[r2SCAN] SrLu2O4 (space group Fd-3m): static relative permittivity = 13.6
[r2SCAN] ScAuGe (space group F-43m): scandium phonon band centre = 224 cm-1, gold phonon band centre = 99 cm-1, germanium phonon band centre = 160 cm-1
[r²SCAN+U and HSE06] SrVMoO6 (space group P1) (remark: signs depend on the cell's orientation): piezoelectric modulus d11 = 1.4 pC/N, piezoelectric modulus d12 = -0.8 pC/N, piezoelectric modulus d13 = -3.5 pC/N, piezoelectric modulus d14 = -1.4 pC/N, piezoelectric modulus d15 = 4.3 pC/N, piezoelectric modulus d16 = -2.5 pC/N
[r2SCAN] pseudowollastonite-type SrGeO3 (space group C2/c): √⟨u_a²⟩ of Sr at 298 K = 0.090 Å, u_rms(Sr) along b at 298 K = 0.091 Å, rms displacement of Sr along c at 298 K = 0.085 Å, √⟨u_a²⟩ of Ge at 298 K = 0.081 Å, u_rms(Ge) along b at 298 K = 0.081 Å, rms displacement of Ge along c at 298 K = 0.072 Å